| Compound | Case | Functional | Remark | Result |
|---|---|---|---|---|
| bare InP(110) | surface P atom (bonded to 3 In, and to O of the adsorbate; 0.1 Å below the adsorbate-free surface's top heavy atom) beside adsorbed atomic O, coverage 0.68 per nm² | r2SCAN on r2SCAN+rVV10 geometries | - | ground-state Bader charge of P 0.59 e; Bader charge of P with the core hole (hole charge included) 0.36 e |
| the gas-phase dissociative ionization e⁻ + SbH2(NHtBu) → SbH2⁺ + NHtBu + 2 e⁻ | - | ωB97M-V//ωB97X-D3(BJ) | not checked against measurements | minimum energy thermochemically required for the reaction at 0 K 10.95 eV |
| protonolysis reaction TaF5 + CH3C(O)OH → Ta(CH3C(O)O)F4 + HF in the gas phase | - | ωB97X-D3(BJ) | - | length of the new tantalum–oxygen bond in the first reaction product 2.14 Å; MBO of the newly formed Ta–O bond in product 1 1.19; Hirshfeld atomic charge of tantalum in product 1 0.93 e; distance between the newly bonded H and F atoms in the second product 0.93 Å; Mayer bond order (MBO) of the newly formed H–F bond in the second product 0.97 |
| 2×1-reconstructed (100) face of silicon with each row consisting of identically oriented NH2–Si–Si–H dimers | band of the Si-N stretch of NH2 bonded to Si (4 modes per cell), cell area 1.2 nm² | r2SCAN+rVV10 | - | harmonic vibrational frequency (intensity-weighted average) 816 cm^-1; harmonic frequency with H replaced by D 775 cm^-1 |